Simulation summary

Formula; Space group; System; Method; Remark; Result
BaPbSe3; C2/m, no. 12; -; r2SCAN-L; -; formation energy -1.02 eV/atom
ordered InSe0.5S0.5; P2/m, no. 10; -; HSE06+D3(BJ); -; calculated band gap 1.37 eV
Cs2Na2HgSb2; R-3m, no. 166; -; HSE; -; formation energy -0.43 eV/atom
PbGe3O8; P2/m; on the lattice of SnGe3O8; HSE; -; calculated band gap 2.55 eV
TaNbAu; P4/nmm, no. 129; -; HSE; -; formation energy -0.15 eV/atom
Ag2SnPbBr6; Cm, no. 8; -; LDA; -; calculated band gap 2.04 eV
Y3Fe2Zn; P4/mmm; -; GGA-PBEsol; without LO-TO splitting; highest zone-center phonon 181 cm-1
Cu2HgGeS2Te2; C2; -1% biaxial strain in the (010) plane; r²SCAN; -; volume 23.8 Å³/atom
ordered Ge0.75Si0.25; R3m, no. 160; (0001) plane strained biaxially by +2%; AM05; -; "energy relative to the unstrained cell 9.344 meV/atom; mean in-plane stress, positive in tension 3.225 GPa"
Ba3SrTa2Se9; P-3m1, no. 164; -; TM; doubtful: the gap is so narrow that the bands may be inverted; hole mass (harmonic mean over directions) 0.599 m_e
CsGaAsH; P3m1, no. 156; using the CsGaPH cell parameters; GGA-PBEsol; without LO-TO splitting; highest zone-center phonon 1669 cm-1
Mg3Ir2RuIn3; P-62m, no. 189; -; LDA; -; volume 16.9 Å³/atom
V2CGa; R-3m; -; SG4; -; volume 11.7 Å³/atom
KRbLaYTe4; P2/m, no. 10; (001) plane strained biaxially by +0.8%; PET-OMat-S (machine-learned potential); -; lowest optical phonon at the zone centre (negative if imaginary) 44.16 cm⁻¹
Ca2Rh3Ni; R-3m, no. 166; ε_[1-100] = -2%, uniaxial; r²SCAN; -; "lattice constant a 5.241 Å; lattice constant c 12.53 Å; density 7.379 g/cm³; mean distance to the nearest neighbour 2.722 Å; shortest distance from Rh to its first shell of neighbours 2.578 Å; longest distance from Rh to its first shell of neighbours 2.677 Å"
ordered Ba0.25Ca0.75S; P4/mmm, no. 123; at p = 2 GPa; GGA-PBEsol; -; calculated band gap 1.77 eV